Simulation summary

Calculations on helium in an interstitial position (He(i)) in Sc3Zr6C8 (space group R3) with r²SCAN yield a binding energy of a single interstitial He atom of -0.77 eV, a relaxation volume of one He interstitial of 3.1 Å^3 and a change in total magnetic moment of the cell on adding one He atom of -0.54 μB.

With r²SCAN+rVV10, we obtain for InHf2GeTe2 (space group P-3m1) a shear modulus G of 31 GPa and a Young's modulus (Y) of 80 GPa.

Calculations on MnNi2Pt3(100) surface (space group Pmmm) with r²SCAN yield a surface energy γ of 2.15 J/m^2.

With r²SCAN, we obtain for Fe3Pd8 (space group C2/m) a V/N of 14.3 A^3/atom.

With r²SCAN, we obtain for the (0001) surface of alpha-Ga2O3 (space group R-3c) an ionisation energy of 7.01 eV.

With r²SCAN, we obtain for Ni3Ga2Ge (space group P-6m2) a shear modulus G of 76 GPa and a Young's modulus (Y) of 196 GPa.

Calculations on Fe4ZnGa (space group C2/m) with r²SCAN yield a largest atom-resolved magnetic moment of 2.58 μB, a saturation magnetization of 1.54 T, an absolute DOS spin polarization at EF of 9 % and an energy change from FM to the most stable non-FM ordering of 106 meV per magnetic atom.

Calculations on Mg8Al16O31 (space group R3m) with r²SCAN yield a shear modulus G of 108 GPa and a Young's modulus (Y) of 271 GPa.

Calculations on K2Ge2SiO7 (space group P-421m) with r²SCAN+rVV10 yield a V/N of 14.7 A^3/atom.

With r²SCAN, we obtain for BaPdPt2 (space group P63/mmc) a V/N of 20.3 A^3/atom.

Calculations on Cu3PSe3S (space group Pmn2_1) with r²SCAN yield a V/N of 19.5 A^3/atom.

With r²SCAN, we obtain for Ti3Re23Si3 (space group R3m) a density of 17.36 g/cc, an E_coh per atom of 7.09 eV/atom and a density of states at the Fermi level of 0.713 per eV per atom.